DFT results

We ran r²SCAN+rVV10 on orthorhombic (NH$_4$)$_2$CO$_3$·H$_2$O in Pnma and found that its formation energy per atom is -0.9 eV per atom.

When trigonal Rh$_3$ZrHf$_2$ in P-3m1 is calculated with r²SCAN, the formation energy per atom is -0.9 eV per atom.

We ran r²SCAN+U on trigonal RuFeRaO$_6$ in P312 and found that its formation energy per atom is -1.6 eV per atom.

We ran r²SCAN on Rh2(SeO3)3 in P63/m and found that its formation energy per atom is -0.8 eV per atom.

We ran r²SCAN on orthorhombic GaPdCa in Pnma and found that its formation energy per atom is -0.8 eV per atom.

We ran r²SCAN+rVV10 on monoclinic InRbCs$_2$Cl$_4$ in P2/m and found that its formation energy per atom is -1.9 eV per atom.

We ran r²SCAN+rVV10 on monoclinic C$_8$H$_6$O$_4$ in P2$_1$/c and found that its formation energy per atom is -0.3 eV per atom.

We ran r²SCAN+rVV10 on tetragonal NpRb$_2$S$_2$Cl$_2$ in I4/mmm and found that its formation energy per atom is -2.0 eV per atom.

When tetragonal Ag$_2$Sb$_3$Te$_3$Se$_2$ in I4/mmm is calculated with r²SCAN+rVV10, the formation energy per atom is -0.1 eV per atom.

We ran r²SCAN on rhombohedral RbScSe$_2$O$_7$ in R-3m and found that its formation energy per atom is -1.8 eV per atom.

We ran r²SCAN+rVV10 on triclinic C$_{18}$H$_{13}$NO$_4$ in P-1 and found that its formation energy per atom is -0.2 eV per atom.

When monoclinic Au$_4$Ba$_5$ in P2$_1$/c is calculated with r²SCAN, the formation energy per atom is -0.7 eV per atom.

When tetragonal AuMg$_2$BaSi in I4mm is calculated with r²SCAN, the formation energy per atom is -0.5 eV per atom.

We ran r²SCAN+U on monoclinic Mn$_4$Y$_3$CaO$_{12}$ in Pm and found that its formation energy per atom is -2.9 eV per atom.

When tetragonal Bi$_2$Sn$_2$Hg in I4/mmm is calculated with r²SCAN+rVV10, the formation energy per atom is 0.2 eV per atom.

We ran r²SCAN on tetragonal AlPtCu$_2$ in I-4m2 and found that its formation energy per atom is -0.5 eV per atom.

When tetragonal Mg$_2$CaSr in P4/mmm is calculated with r²SCAN, the formation energy per atom is -0.1 eV per atom.

When monoclinic Pd$_3$NiZr$_3$As$_4$ in Pm is calculated with r²SCAN, the formation energy per atom is -0.9 eV per atom.

We ran r²SCAN on orthorhombic Ag$_{10}$YSr in Pmmm and found that its formation energy per atom is -0.1 eV per atom.

We ran r²SCAN on orthorhombic GaPt$_9$La$_2$ in Cmmm and found that its formation energy per atom is -0.9 eV per atom.

We ran r²SCAN on rhombohedral BiAgLi$_2$Cl$_6$ in R3 and found that its formation energy per atom is -1.4 eV per atom.

When trigonal Pt$_2$PaAcGe$_2$ in P-3m1 is calculated with r²SCAN, the formation energy per atom is -1.1 eV per atom.

We ran r²SCAN on tetragonal Cu$_2$La$_3$ in I4/mmm and found that its formation energy per atom is -0.1 eV per atom.

When monoclinic SmPrCe$_2$N$_4$ in P2/m is calculated with r²SCAN, the formation energy per atom is -1.7 eV per atom.